With r2SCAN, we obtain for InGa₃N₄ [Cm] a nearest-neighbour bond length d(Ga–N) of 1.92 Å and a nearest-neighbour bond length d(In–N) of 2.09 Å.
Calculations on substitutional N on the Te site in Sc₃GaTe₆ [Cmc2₁] (8b site (0.16, 0.04, 0.3), under growth conditions most favorable to the defect) with r²SCAN+rVV10 with HSE06 band edges yield a formation energy ΔEf with the Fermi level at the center of the bandgap of 1.55 eV.